First-principles data

crystal; symmetry; functional; result
Zr4Tc; I4/m; r2SCAN, intrinsic part, bands filled at 300 K; "spin Hall conductivity in r2SCAN with the spin along its own flow 66 ħ/e S/cm; spin Hall conductivity in r2SCAN -43 ħ/e S/cm"
Ba2V2O7; P-1; an optimally tuned hybrid (PBE-based, with a spin-orbit correction); calculated excess of the least direct gap over the band gap, by the optimally tuned hybrid 0.02 eV
Sc5Sn4; Cmce; r2SCAN meta-GGA; "plasma energy in r2SCAN 2.51 eV; resistivity at 300 K of a square wire 8 nm wide in r2SCAN 50.1 μΩ cm; phonon-limited resistivity at 77 K by Ziman's formula in r2SCAN 6.93 μΩ cm; Drude lifetime of the electrons at 300 K in r2SCAN 17.9 fs; rise of the phonon-limited resistivity with temperature at 300 K in r2SCAN 0.361 % per K; ratio of the highest to the lowest resistivity by direction 3.55"
Mn2S4Tl; P2/m; r2SCAN+DMFT at 600 K with a fixed double counting, paramagnetic, with an assumed rate for phonons; "resistivity at 600 K by DMFT 473 μΩ cm; Seebeck coefficient at 600 K by DMFT -56.3 μV/K"